Computed values

Q: What does PET-OMat-S (machine-learned potential) give for intermetallic V₅Al in Cmmm, orthorhombic (pressurized to 20 GPa) (remark: without LO-TO splitting)?
A: The highest-frequency Γ mode without LO–TO splitting is 454 cm^-1.

Task: estimate the DFT-PBEsol result for ScZrN (scandium zirconium nitride) in P6̄m2, hexagonal.
Answer: formation enthalpy -1.36 eV per atom

Q: What does r2SCAN+rVV10+SOC give for intermetallic RhCu₂Al₂ in Cm, monoclinic?
A: The density of states within about 0.2 eV of the Fermi energy is 0.305 states/eV per atom.

Q: What does DFT-PBEsol give for Ti₃SnO₈ (titanium tin oxide) in Immm, orthorhombic?
A: The formation enthalpy is -2.74 eV per atom.

Task: estimate the DFT (r2SCAN) result for Fe₆AlGe (iron aluminum germanide) in P4/mmm, tetragonal.
Answer: frequency of the lowest Γ-point optical mode (negative values denote imaginary frequencies) 162.0 cm^-1

Q: What does TASK give for K₃PbSe₃ (potassium lead selenide) in C2/m, monoclinic?
A: The me* is 0.64 m0.

Task: estimate the DFT (r2SCAN) result for Ag₂CdGeS₂Te₂ in Fmm2, orthorhombic.
Answer: mean atomic volume 27.4 Å³ per atom

Q: What does DFT (r2SCAN) give for Ti4WCu3 in P4/mmm?
A: The mean atomic volume is 14.8 Å³ per atom.

Task: estimate the PET-MAD-S 1.6 (machine-learned potential) result for NaLiTe (sodium lithium telluride) in F4̄3m, cubic.
Answer: formation enthalpy -1.13 eV per atom

Task: estimate the DFT-PBEsol result for Ag₂Cu₂TiS₄ (silver copper titanium sulfide) in I4̄2m, tetragonal.
Answer: zero-frequency electronic refractive index (directional average) 2.919

Task: estimate the SG4 result for NiAs-type PtSn in P63/mmc (+0.75% biaxial strain in the (0001) plane).
Answer: density of states within about 0.2 eV of the Fermi energy 0.364 states/eV per atom, mean Fermi speed 9.893 10⁵ m/s, strain-induced change in total energy 2.082 meV/atom and mean in-plane stress σ∥ (positive = tensile) 2.050 GPa

Q: What does DFT-PBEsol give for Sr₂ZnSi (strontium zinc silicide) in Amm2, orthorhombic?
A: The frequency of the lowest Γ-point optical mode (negative values denote imaginary frequencies) is 95.29 cm^-1.

Q: What does DFT-PBEsol give for Sc₂PO in R3̄m, rhombohedral?
A: The resistivity ρ at 300 K is 30.7 uOhm cm.

Task: estimate the DFT (LDA) result for Pt₅SiAs in P4/mmm, tetragonal.
Answer: mean atomic volume 15.3 Å³ per atom

Q: What does DFT (LDA) give for intermetallic Ti₃NbRu₄ in Pmmm, orthorhombic?
A: The mean atomic volume is 14.2 Å³ per atom.

Task: estimate the hybrid DFT (HSE06) result for CsScCdI6 in P312.
Answer: frequency of the lowest Γ-point optical mode (negative values denote imaginary frequencies) 27.17 cm^-1